| crystal | symmetry | theory | result |
|---|---|---|---|
| orthorhombic Br2 Cu1 I1 Li2 | Cmc2₁, #36 | r2SCAN+rVV10 | me*[001] 0.32 m₀; electron effective mass me* along the b direction 0.35 m₀; effective electron mass in the a direction 0.35 m₀ |
| hexagonal Hg1 Pd1 Pr1 | P6̄2m, #189 | r2SCAN | shear modulus G 27.3 GPa; E 74.3 GPa; lateral contraction ratio ν 0.36; volumetric mass density 10.7 g cm⁻³; bulk modulus (K) 86.9 GPa; universal anisotropic index 0.21 |
| trigonal O6 Ru1 Sc1 Y1 | P3̄1c, #163 | r2SCAN | mean Ru spin magnetic moment including the spin polarization it induces 1.98 Bohr magnetons |
| triclinic Ag1 Ca2 O6 Te1 | P1, #1 | r2SCAN | elastic constant C45 5.6 GPa; elastic constant C46 8.1 GPa; elastic constant C56 -1.7 GPa |
| monoclinic Cl2 F2 Fe1 Rb2 | C2/m, #12 | r2SCAN+U | m*h,b 10 m₀ |
| hexagonal Au1 In1 Ti1 | P6₃/mmc, #194 | r2SCAN | ⟨q_Bader⟩(Ti) 1.20 e; ⟨q_Bader⟩(Au) -1.41 e; ⟨q_Bader⟩(In) 0.21 e |
| rhombohedral Br1 H2 Np1 | R3̄m, #166 | r2SCAN+rVV10 | centroid of the occupied Br 4p PDOS (E_VBM = 0) -3.70 eV |
| monoclinic Cs1 K1 O4 Tc1 | P2₁/m, #11 | r2SCAN | electron effective mass me* along the b direction 3.7 m₀; electron effective mass at 4° from the a axis 4.6 m₀; electron mass 4° off the ab-plane normal 25 m₀ |